GW (G0W0 from r²SCAN) gives neutral Na on the Ga site (Na_Ga) in NaIn₂GaI₄ (P2/m) (32-atom cell) a calculated widest gap in the density of states around E_F of 2.541 eV and a calculated highest occupied to lowest unoccupied eigenvalue gap of 2.541 eV.

HSE12s gives a substitutional Hf impurity at the Zr site (Hf_Zr) in ZrRh₃Zn₂ (P3̄m1) (1 in 6) a DOS near E_F (about ±0.4 eV) of 0.280 states/eV per atom.

PBEsol+DMFT predicts that CrPd₅Te (P4/mmm) (remark: not the ground state) has a maximum long-time d-shell magnetic moment in the paramagnetic phase of 4.523 μ_B and a max. d-shell μ_inst of 4.584 μ_B.

SevenNet-0+D3(BJ) (machine-learned potential) gives a neutral P vacancy defect (Vac_P) (site 8 of 8) in InGa₃Al₄P₈ (R3m) (48-atom cell, from the pure elements) a formation energy of 1.21 eV.

HSE06 hybrid DFT predicts that Ni6In2C (Fm-3m) (remark: doubtful: it includes the strain energy of another functional's geometry) has a heat of formation of -0.12 eV atom⁻¹.

r2SCAN meta-GGA gives a neutral N vacancy defect (Vac_N) (next to 3 Hf and 3 Y) in Y₅Hf₃N₈ (R3̄m) (32-atom cell, from the pure elements) a formation energy of 4.63 eV.

HSE06 hybrid DFT predicts that neutral As on the P site (As_P) (site 2 of 3) in Nb₈As₃P₅ (Cmm2) (32-atom cell, from the pure elements) (remark: doubtful: it includes the strain energy of another functional's geometry) has a formation energy of 0.58 eV.

r2SCAN meta-GGA predicts that a substitutional Sn impurity at the In site (Sn_In) in Zr₂Pd₂Ag₂InAl (P4̄m2) (1 in 4) has a DOS near E_F (about ±0.4 eV) of 0.358 states/eV per atom.

HSE06 hybrid DFT gives Ca3PBr3 (Pm-3m) a heat of formation of -1.96 eV atom⁻¹.

HSE06 hybrid DFT predicts that a neutral As self-interstitial (Asᵢ) in Ba₄As₂ClI (P2/m) (32-atom cell) has a calculated highest occupied to lowest unoccupied eigenvalue gap of 0.839 eV, a net spin magnetisation per cell of 1 μ_B and a maximum local spin moment of 0.273 μ_B.

r2SCAN meta-GGA predicts that MgV₄AlC₂ (P6̄m2) has a calculated energy band gap of 0.00 eV.

rVV10 predicts that a substitutional Ge impurity at the S site (Ge_S) (2-fold site) in stibnite (antimony(III) sulfide) (1 in 24) has a calculated widest gap in the density of states around E_F of 0.594 eV and a calculated highest occupied to lowest unoccupied eigenvalue gap of 0.594 eV. As measured, undoped Sb2S3 (orthorhombic, Pnma) has a band gap of 1.7 eV (300 K).

HSE06 hybrid DFT gives Ga₃Al₃N₅Sb (P3m1) a DOS near E_F (about ±0.4 eV) of 0.065 states/eV per atom.

revTPSS predicts that MgSbAs (Cmc2₁) has a DOS near E_F (about ±0.4 eV) of 0.159 states/eV per atom.

HISS gives Fe₄Co₃Pd (I4/mmm) a calculated energy band gap of 0.00 eV.

SCAN+rVV10 gives Ba2Sr4Bi3O2 (I4/mmm) (remark: doubtful: it includes the strain energy of another functional's geometry) a heat of formation of -1.75 eV atom⁻¹.

TM predicts that Ti₅Se₂S₂ (C2/m) (remark: doubtful: it includes the strain energy of another functional's geometry) has a formation energy referenced to the I4/m phases of Ti₅Se₄ and Ti₅S₄ of -4.471 meV/atom.

DFT (PBEsol) predicts that CuGePSe (R3m) has a DOS near E_F (about ±0.4 eV) of 0.213 states/eV per atom.

r2SCAN meta-GGA predicts that the CaCo₂As₂(100) surface (P4/nmm) (4.0 Å film) has a total magnetic moment per atom of 0.25 μ_B/atom.

HSE06 hybrid DFT gives substitutional Cr (Cr_Ta) in alpha-tantalum metal (1 in 32) a substitutional energy of 1.19 eV.

r2SCAN meta-GGA gives the L12 VPd₃(111) surface (4.4 Å film) a surface formation energy of 1.58 J m-2.

HSE06 hybrid DFT predicts that the (110) surface of Ga2NP (Pmc21) (9.1 Å film) has a surface formation energy of 0.70 J m-2.

r2SCAN meta-GGA gives ZnCdHg₈S₄Se₆ (C222) a density of 7.246 g/cm^3, an average distance from each atom to its closest neighbor of 2.560 Å, a unit-cell parameter a of 6.019 Å, a lattice constant b of 30.17 Å, a lattice parameter c of 6.020 Å and an average nearest-neighbor distance around Cd (CN = 4) of 2.581 Å.

vdW-DF2 predicts that a substitutional P impurity at the N site (P_N) in Sc₃AlN₂ (P6₃/mmc) (1 in 16) (remark: doubtful: it includes the strain energy of another functional's geometry) has a substitutional energy of 2.89 eV.